First-principles data

According to LAK on r2SCAN geometries, a hydroxyl's H at interstitial H (charge -1; with two electrons trapped on metals) in underdense amorphous InGaZnO₄ of density 4.75 g/cm³ (remark: such values missed their lab check, which had only other elements; a learned potential made the glass; some sites may ionize in a larger cell; some sites include a lasting rearrangement of the glass; most sites are probably less stable than at charge +1) has a size of the quadrupole coupling C_Q of ²H (mean over 32 sites) of 0.255 MHz, a size of the quadrupole coupling C_Q of ²H (lowest of 32 sites) of 0.158 MHz, a size of the quadrupole coupling C_Q of ²H (highest of 32 sites) of 0.320 MHz, a scatter (1σ) of the size of the quadrupole coupling C_Q of ²H (over 32 sites) of 0.049 MHz, a size of the quadrupole coupling C_Q of ²H (mean over the 4 sites where its O is bonded to 2 In and 1 Zn) of 0.291 MHz and a size of the quadrupole coupling C_Q of ²H (mean over the 6 sites where its O is bonded to 1 In and 1 Ga) of 0.219 MHz.